According to DFT (PBEsol), WN2 [Fd-3m] (+3.6% (001) biaxial strain) has a lowest optical phonon at the zone centre (negative if imaginary) of 116.7 cm⁻¹, a mean lattice thermal conductivity at 300 K of 8.730 W/(m K), a lattice thermal conductivity across the c axis at 300 K of 9.370 W/(m K), a lattice thermal conductivity along the c axis at 300 K of 7.451 W/(m K) and a mean lattice thermal conductivity at 300 K with a single isotope of each element of 8.755 W/(m K).
According to HSE06 hybrid DFT, ScZrIr2 [P4/mmm] has a lowest optical phonon at the zone centre (negative if imaginary) of 76.39 cm⁻¹.
According to r2SCAN+D3(BJ)-ATM, BeHg3S4 [I-42m] has a lowest optical phonon at the zone centre (negative if imaginary) of 26.55 cm⁻¹.
At the vdW-DF level, AgAuSe2 [C2/m] (remark: doubtful: it relaxed to a cell whose proportions differ from the given one's by over 8%) shows a lowest optical phonon at the zone centre (negative if imaginary) of 37.72 cm⁻¹.
At the r2SCAN meta-GGA level, SrMg2AsBi [P3m1] shows a lowest optical phonon at the zone centre (negative if imaginary) of 78.45 cm⁻¹, a mean lattice thermal conductivity at 300 K of 3.789 W/(m K), a lattice thermal conductivity across the c axis at 300 K of 4.037 W/(m K), a lattice thermal conductivity along the c axis at 300 K of 3.294 W/(m K) and a mean lattice thermal conductivity at 300 K with a single isotope of each element of 3.814 W/(m K).
According to r2SCAN meta-GGA, MgZn4Te2Se3 [Cm] has a lowest optical phonon at the zone centre (negative if imaginary) of 44.80 cm⁻¹, a mean electronic relative permittivity of 6.470 and a long-wavelength refractive index (mean over directions) of 2.543.
According to r2SCAN+D3(BJ)-ATM, CdGeO3 [R-3] (in the unit cell of ZnGeO3) has a lowest optical phonon at the zone centre (negative if imaginary) of 136.3 cm⁻¹, a mean electronic relative permittivity of 3.950, a long-wavelength refractive index (mean over directions) of 1.987 and a birefringence (extraordinary less ordinary index) of -0.040.
At the DFT (PBEsol) level, L21 Co2FeIn shows a lowest optical phonon at the zone centre (negative if imaginary) of 181.1 cm⁻¹.
According to r2SCAN meta-GGA, wurtzite-kesterite Ag2ZnSnS4 ((001) in-plane biaxial strain of +1.5%, no out-of-plane cell relaxation) has a lowest optical phonon at the zone centre (negative if imaginary) of 35.99 cm⁻¹.
According to DFT (PBEsol), Y2CuZnBi2O2 [P-4m2] has a lowest optical phonon at the zone centre (negative if imaginary) of 51.67 cm⁻¹.
At the GFN1-xTB (tight binding) level, Sn3Ge8Pb [P3m1] (-0.75% (11-20) biaxial strain) shows a lowest optical phonon at the zone centre (negative if imaginary) of 21.59 cm⁻¹.
At the DFT (PBEsol) level, LaBiO4 [I4_1/a] shows a lowest optical phonon at the zone centre (negative if imaginary) of 46.89 cm⁻¹.
According to r2SCAN+D4, ZnInGaTe4 [I-4] has a lowest optical phonon at the zone centre (negative if imaginary) of 54.23 cm⁻¹.
According to rVV10, SnBrI3 [P21] has a lowest optical phonon at the zone centre (negative if imaginary) of 18.97 cm⁻¹.
At the DFT (PBEsol) level, BeZn3Te4 [I-42m] (-1% (001) biaxial strain) shows a lowest optical phonon at the zone centre (negative if imaginary) of 58.69 cm⁻¹, a mean electronic relative permittivity of 8.630, a long-wavelength refractive index (mean over directions) of 2.938 and a birefringence (extraordinary less ordinary index) of 0.008.
According to DFT (PBEsol), Mn2InSn [P4/mmm] (remark: not the ground state) has a lowest optical phonon at the zone centre (negative if imaginary) of 85.39 cm⁻¹.
At the DFT (PBEsol) level, tetrataenite (NiFe) ((110) in-plane biaxial strain of +1.5%, no out-of-plane cell relaxation) shows a lowest optical phonon at the zone centre (negative if imaginary) of 198.3 cm⁻¹.
At the PET-OMAD-S+D3(BJ) (machine-learned potential) level, W2Se3Te [P-6m2] shows a lowest optical phonon at the zone centre (negative if imaginary) of 20.09 cm⁻¹.
According to HISS, IrPt2Cu [Pmmm] has a lowest optical phonon at the zone centre (negative if imaginary) of 92.60 cm⁻¹.
According to DFT (PBEsol), Cu2Co2PtNi [P4/mmm] (-1% biaxial strain in the (001) plane) has a lowest optical phonon at the zone centre (negative if imaginary) of 87.43 cm⁻¹.
According to r2SCAN+D3(BJ), Hf2ZrS2Se4 [C2/m] (-3% biaxial strain in the (001) plane) has a lowest optical phonon at the zone centre (negative if imaginary) of 55.79 cm⁻¹.
At the PET-OMat-S (machine-learned potential) level, Nb5VC6 [P-3m1] shows a lowest optical phonon at the zone centre (negative if imaginary) of 91.38 cm⁻¹.
At the HSE06 hybrid DFT level, SrHg2Mg2 [I4/mmm] shows a lowest optical phonon at the zone centre (negative if imaginary) of 48.86 cm⁻¹.
According to DFT (PBEsol), La2Y2PSbBi2 [P2/m] ((100) in-plane biaxial strain of +2.4%, no out-of-plane cell relaxation) has a lowest optical phonon at the zone centre (negative if imaginary) of 52.15 cm⁻¹.
According to DFT (PBEsol), NaBaBiWO6 [F-43m] has a lowest optical phonon at the zone centre (negative if imaginary) of -139.2 cm⁻¹.
At the HSE06 hybrid DFT level, HfNiSi2 [Pmn21] shows a lowest optical phonon at the zone centre (negative if imaginary) of 83.91 cm⁻¹.
According to DFT (PBEsol), NaSrRhF6 [P312] has a lowest optical phonon at the zone centre (negative if imaginary) of 51.72 cm⁻¹, a mean electronic relative permittivity of 2.401, a long-wavelength refractive index (mean over directions) of 1.550 and a birefringence (extraordinary less ordinary index) of 0.000.
According to DFT (PBEsol), Ga2S2Te [I4_1md] (-1.5% strain applied along the [100] axis) has a lowest optical phonon at the zone centre (negative if imaginary) of 47.47 cm⁻¹, a mean electronic relative permittivity of 6.882 and a long-wavelength refractive index (mean over directions) of 2.623.
According to DFT (PBEsol), Al4AsSb3 [P-4m2] (+1% strain applied along the [100] axis) has a lowest optical phonon at the zone centre (negative if imaginary) of 55.56 cm⁻¹, a mean lattice thermal conductivity at 300 K of 26.34 W/(m K), a lattice thermal conductivity across the c axis at 300 K of 28.46 W/(m K), a lattice thermal conductivity along the c axis at 300 K of 22.10 W/(m K) and a mean lattice thermal conductivity at 300 K with a single isotope of each element of 26.77 W/(m K).
At the DFT (PBEsol) level, RbKBr2F2 [Cmcm] (+1.5% (100) biaxial strain) shows a lowest optical phonon at the zone centre (negative if imaginary) of 38.16 cm⁻¹, a mean electronic relative permittivity of 2.815 and a long-wavelength refractive index (mean over directions) of 1.678.
According to DFT-LDA, Ba2Zn2AsSbF2 [P4mm] (remark: doubtful: the smearing may have much effect on the result) has a lowest optical phonon at the zone centre (negative if imaginary) of 45.20 cm⁻¹.
According to SevenNet-0 (machine-learned potential), AgCuF6 [R-3] (-1.2% (11-20) biaxial strain) has a lowest optical phonon at the zone centre (negative if imaginary) of 47.95 cm⁻¹.